At the PBE level, α-NaAlO2 [R-3m] (-0.5% uniaxial strain along [1-100]) shows an energy relative to the unstrained cell of 0.251 meV/atom and a uniaxial stress, positive in tension of -1.428 GPa.
At the PBE level, In₃GaO₆ [R3] (+3% shear strain between [11-20] and [0001]) shows an energy relative to the unstrained cell of 2.024 meV/atom and a shear stress of 1.739 GPa.
According to SevenNet-l3i5 (machine-learned potential), Ba₂RuNbO₆ [P4/mmm] (+3% biaxial strain in the (110) plane) has an energy relative to the unstrained cell of 18.81 meV/atom and a mean in-plane stress, positive in tension of 6.938 GPa.
At the PET-OMAD-S (machine-learned potential) level, KBiHf2O6 [Amm2] (+3% biaxial strain in the (001) plane) shows an energy relative to the unstrained cell of 21.76 meV/atom and a mean in-plane stress, positive in tension of 8.068 GPa.
According to Stillinger-Weber (force field), CdZnSSe [P3m1] (+1.5% biaxial strain in the (0001) plane, other dimensions held) has an energy relative to the unstrained cell of 5.377 meV/atom and a mean in-plane stress, positive in tension of 2.382 GPa.
At the PBE+D3(BJ) level, Hf2ZrSnS8 [P2/m] (+3.6% biaxial strain in the (001) plane, other dimensions held) shows an energy relative to the unstrained cell of 25.14 meV/atom and a mean in-plane stress, positive in tension of 4.952 GPa.
At the PET-OMAD-S+D3(BJ) (machine-learned potential) level, CdSnS₂ [R3m] (+1.5% uniaxial strain along [1-100]) shows an energy relative to the unstrained cell of 0.375 meV/atom and a uniaxial stress, positive in tension of 0.383 GPa.
According to PET-OMat-S (machine-learned potential), a sheet of SnHgTeSe (-1.5% uniaxial strain in its plane, at right angles to a shortest lattice vector) has an energy relative to the unstrained cell of 1.398 meV/atom and a uniaxial stress, positive in tension of -0.698 N/m.
According to MACE-MPA-0 (machine-learned potential), MnFeTe₂ [P3̄m1] (+1% biaxial strain in the (0001) plane, other dimensions held) has an energy relative to the unstrained cell of 1.350 meV/atom and a mean in-plane stress, positive in tension of 1.044 GPa.
At the PBEsol level, Ga₂AlP₂N [P3m1] (-0.5% biaxial strain in the (11-20) plane) shows an energy relative to the unstrained cell of 0.546 meV/atom and a mean in-plane stress, positive in tension of -0.967 GPa.
At the PBE+D3(BJ) level, 2H-WSe₂ [P6₃/mmc] (-1.2% biaxial strain in the (0001) plane) shows an energy relative to the unstrained cell of 4.535 meV/atom and a mean in-plane stress, positive in tension of -2.955 GPa.
According to GFN1-xTB (tight binding), Pb4SSe2Te [Pmm2] (-4.5% biaxial strain in the (001) plane) has an energy relative to the unstrained cell of 8.557 meV/atom and a mean in-plane stress, positive in tension of -1.737 GPa.
At the PBE level, BaCaTi₂O₆ [P4/mmm] (+2% uniaxial strain along [001], other dimensions held) shows an energy relative to the unstrained cell of 4.387 meV/atom and a uniaxial stress, positive in tension of 5.471 GPa.
At the PBEsol level, InGa₅As₃Sb₃ [Cm] (+2.25% shear strain between [100] and [010]) shows an energy relative to the unstrained cell of 1.139 meV/atom and a shear stress of 0.615 GPa.
At the LDA level, hexagonal CdSe (-0.5% uniaxial strain along [0001]) shows an energy relative to the unstrained cell of 0.161 meV/atom and a uniaxial stress, positive in tension of -0.331 GPa.
At the PBE level, Na₃Cl₂I [P3̄m1] (+2.4% biaxial strain in the (0001) plane) shows an energy relative to the unstrained cell of 2.834 meV/atom and a mean in-plane stress, positive in tension of 0.826 GPa.
At the PET-MAD-S 1.6+D3(BJ) (machine-learned potential) level, zinc-blende InP (+2% uniaxial strain along [111]) shows an energy relative to the unstrained cell of 3.298 meV/atom and a uniaxial stress, positive in tension of 2.066 GPa.
At the PET-OMat-S (machine-learned potential) level, Sr₂PdO₃ [Immm] (+1.2% biaxial strain in the (001) plane) shows an energy relative to the unstrained cell of 2.807 meV/atom and a mean in-plane stress, positive in tension of 2.346 GPa.
According to Stillinger-Weber (force field), Cd₆SeSTe₄ [P3] (+1.2% uniaxial strain along [1-100]) has an energy relative to the unstrained cell of 0.871 meV/atom and a uniaxial stress, positive in tension of 0.742 GPa.
According to PBEsol, Al₂PAs [P3m1] (-1.6% uniaxial strain along [0001]) has an energy relative to the unstrained cell of 2.510 meV/atom and a uniaxial stress, positive in tension of -2.278 GPa.
At the PET-MAD-S 1.6+D3(BJ) (machine-learned potential) level, tetradymite-type Bi₂Se₂Te (+1.6% uniaxial strain along [11-20], other dimensions held) shows an energy relative to the unstrained cell of 1.718 meV/atom and a uniaxial stress, positive in tension of 1.089 GPa.
According to MEAM (force field), MnCo [P6̄m2] (+1.5% uniaxial strain along [0001]) has an energy relative to the unstrained cell of 1.476 meV/atom and a uniaxial stress, positive in tension of 2.748 GPa.
According to LDA, Mo2Se3Te [P3m1] (+1.5% uniaxial strain along [0001], other dimensions held) has an energy relative to the unstrained cell of 0.893 meV/atom and a uniaxial stress, positive in tension of 0.872 GPa.
According to PET-OMat-S (machine-learned potential), HT-clinoenstatite MgSiO₃ (+1% biaxial strain in the (010) plane) has an energy relative to the unstrained cell of 1.422 meV/atom and a mean in-plane stress, positive in tension of 2.200 GPa.
According to PET-MAD-S 1.6 (machine-learned potential), YBi₂O₄Cl [P4/mmm] (+1.5% uniaxial strain along [001]) has an energy relative to the unstrained cell of 0.888 meV/atom and a uniaxial stress, positive in tension of 1.118 GPa.
At the PET-OMat-S (machine-learned potential) level, SrIr₂ [Fd3̄m] (-3.6% uniaxial strain along [111], other dimensions held) shows an energy relative to the unstrained cell of 17.40 meV/atom and a uniaxial stress, positive in tension of -8.334 GPa.
At the GFN1-xTB (tight binding) level, Ga₂AlP₃ [I4̄m2] (+1% uniaxial strain along [100], other dimensions held) shows an energy relative to the unstrained cell of 0.859 meV/atom and a uniaxial stress, positive in tension of 1.234 GPa.
According to MACE-MPA-0 (machine-learned potential), Li₈WO₆ [R3̄] (-3% biaxial strain in the (0001) plane) has an energy relative to the unstrained cell of 11.17 meV/atom and a mean in-plane stress, positive in tension of -6.794 GPa.
At the MACE-MPA-0 (machine-learned potential) level, GeSiO₄ [Cc] (-1.6% biaxial strain in the (001) plane) shows an energy relative to the unstrained cell of 1.872 meV/atom and a mean in-plane stress, positive in tension of -1.159 GPa.
According to SevenNet-0 (machine-learned potential), Sn₃Ge₃N₈ [R3̄m] (+1.5% biaxial strain in the (0001) plane) has an energy relative to the unstrained cell of 5.825 meV/atom and a mean in-plane stress, positive in tension of 5.043 GPa.
At the WC level, LiInHf₂O₆ [R3] (+2% uniaxial strain along [0001]) shows an energy relative to the unstrained cell of 2.295 meV/atom and a uniaxial stress, positive in tension of 2.986 GPa.
According to PET-MAD-S 1.6 (machine-learned potential), hcp Ir [P6₃/mmc] (+2% biaxial strain in the (0001) plane, other dimensions held) has an energy relative to the unstrained cell of 21.86 meV/atom and a mean in-plane stress, positive in tension of 11.73 GPa.